We ran optB88-vdW on rev-vdW-DF2 geometries on an ordered monolayer of the amine C12H27N (R-NH2 → RNH2*, R = dodecyl) on adsorbate-free Nb(110) surface (remark: this kind of calculation missed its lab check) and found that its grafting density giving the lowest per-molecule energy (of 3.72, 4.34 and 5.21) is 3.72 molecules/nm².
When an ordered monolayer of the alkene C20H40 (Si-H* + R-CH=CH2 → Si-CH2CH2R*, R = octadecyl) on H-passivated Si(110) surface with one H per top-layer Si is calculated with rev-vdW-DF2 (remark: this kind of calculation missed its lab check), the packing density with the lower energy per molecule (3.19 vs. 4.79) is 3.19 molecules/nm².
We ran optB88-vdW on rev-vdW-DF2 geometries on an ordered monolayer of the phosphonic acid C11H26NO3P (R-PO(OH)2 → RPO3H* + H*, R = 11-aminoundecyl, H* on a surface anion) on bare m-HfO₂(001) surface (remark: this kind of calculation missed its lab check; at one density or more, protons moved, so the layer isn't quite the equation's product; at one density or more, includes a rearrangement of the surface) and found that its packing density with the lower energy per molecule (2.53 vs. 3.79) is 2.53 molecules/nm².
We ran rev-vdW-DF2 on an ordered monolayer of the sulfonic acid C4H10O3S (R-SO3H → RSO3* + ½ H2, R = butyl) on adsorbate-free Ir(111) surface (remark: this kind of calculation missed its lab check) and found that its grafting density giving the lowest per-molecule energy (of 3.93, 4.49 and 5.24) is 3.93 molecules/nm².
When an ordered monolayer of the phosphonic acid C8H19O3P (R-PO(OH)2 → RPO3H* + H*, R = octyl, H* on a surface anion) on bare m-ZrO₂(001) surface is calculated with optB88-vdW on rev-vdW-DF2 geometries (remark: this kind of calculation missed its lab check; at one density or more, protons moved, so the layer isn't quite the equation's product; at one density or more, includes a rearrangement of the surface), the packing density with the lower energy per molecule (2.48 vs. 3.73) is 2.48 molecules/nm².
When an ordered monolayer of the sulfonic acid C8H18O3S (R-SO3H → RSO3* + H*, R = octyl, H* on a surface anion) on pristine (110) surface of rutile TiO₂ is calculated with r²SCAN+rVV10 on rev-vdW-DF2 geometries (remark: this kind of calculation missed its lab check; sensitive to the slab's thickness; at one density or more, not every molecule is bonded to the surface; at one density or more, protons moved, so the layer isn't quite the equation's product), the grafting density giving the lowest per-molecule energy (of 2.61, 3.49 and 5.23) is 2.61 molecules/nm².
When an ordered monolayer of the carboxylic acid C5H10O2 (R-COOH → RCOO* + ½ H2, R = butyl) on adsorbate-free Rh(111) surface is calculated with r²SCAN+rVV10 on rev-vdW-DF2 geometries (remark: this kind of calculation missed its lab check), the grafting density giving the lowest per-molecule energy (of 4.02, 4.6 and 5.36) is 4.60 molecules/nm².
We ran optB88-vdW on rev-vdW-DF2 geometries on an ordered monolayer of the thiol C6HF5S (R-SH → RS* + ½ H2, R = pentafluorophenyl) on bare Al(111) (remark: this kind of calculation missed its lab check) and found that its grafting density giving the lowest per-molecule energy (of 2.9, 3.63 and 4.15) is 2.90 molecules/nm².
We ran rev-vdW-DF2 on an ordered monolayer of the carboxylic acid C19H38O2 (R-COOH → RCOO* + ½ H2, R = octadecyl) on clean (110) facet of NiAl (remark: this kind of calculation missed its lab check) and found that its packing density with the lower energy per molecule (3.46 vs. 4.33) is 4.33 molecules/nm².
We ran optB88-vdW on rev-vdW-DF2 geometries on an ordered monolayer of the silanetriol C8H20O3Si (O-H* + R-Si(OH)3 → O-Si(OH)2R* + H2O, R = octyl) on hydroxylated rutile SnO2(110), with 4.7 terminal OH and 4.7 bridging OH per nm² (remark: this kind of calculation missed its lab check; sensitive to the slab's thickness; the silanes aren't cross-linked) and found that its packing density with the lower energy per molecule (3.11 vs. 4.66) is 3.11 molecules/nm².
We ran rev-vdW-DF2 on an ordered monolayer of the amine C18H39N (R-NH2 → RNH2*, R = octadecyl) on clean (10-10) facet of GaN (remark: this kind of calculation missed its lab check; at one density or more, protons moved, so the layer isn't quite the equation's product) and found that its grafting density giving the lowest per-molecule energy (of 2.43, 3.04 and 4.06) is 3.04 molecules/nm².
When an ordered monolayer of the carboxylic acid C11H5F17O2 (R-COOH → RCOO* + H*, R = 1H,1H,2H,2H-perfluorodecyl, H* on a surface anion) on bare β-Ga2O3(010) is calculated with BEEF-vdW on rev-vdW-DF2 geometries (remark: this kind of calculation missed its lab check), the packing density with the lower energy per molecule (1.46 vs. 2.91) is 1.46 molecules/nm².
When an ordered monolayer of the carboxylic acid C12H25NO2 (R-COOH → RCOO* + ½ H2, R = 11-aminoundecyl) on adsorbate-free Au(111) surface is calculated with BEEF-vdW on rev-vdW-DF2 geometries (remark: this kind of calculation missed its lab check; without the herringbone reconstruction), the grafting density giving the lowest per-molecule energy (of 3.92, 4.58 and 5.49) is 4.58 molecules/nm².
When an ordered monolayer of the carboxylic acid C8H8O2 (R-COOH → RCOO* + H*, R = benzyl, H* on a surface anion) on clean (111) facet of Cu₂O is calculated with rev-vdW-DF2 (remark: this kind of calculation missed its lab check; a non-stoichiometric surface may be more stable; at one density or more, not every molecule is bonded to the surface; at one density or more, protons moved, so the layer isn't quite the equation's product; at one density or more, includes a rearrangement of the surface), the packing density with the lower energy per molecule (3.23 vs. 4.84) is 3.23 molecules/nm².
When an ordered monolayer of the carboxylic acid C11H5F17O2 (R-COOH → RCOO* + H*, R = 1H,1H,2H,2H-perfluorodecyl, H* on a surface anion) on clean (100) facet of MgO is calculated with optB88-vdW on rev-vdW-DF2 geometries (remark: this kind of calculation missed its lab check), the grafting density giving the lowest per-molecule energy (of 2.84, 3.25 and 3.79) is 3.79 molecules/nm².
When an ordered monolayer of the carboxylic acid C7H6O2 (R-COOH → RCOO* + H*, R = phenyl, H* on a surface anion) on clean hexagonal La₂O₃(0001) slab is calculated with rev-vdW-DF2 (remark: this kind of calculation missed its lab check; at one density or more, includes a rearrangement of the surface), the grafting density giving the lowest per-molecule energy (of 2.99, 3.74 and 4.99) is 4.99 molecules/nm².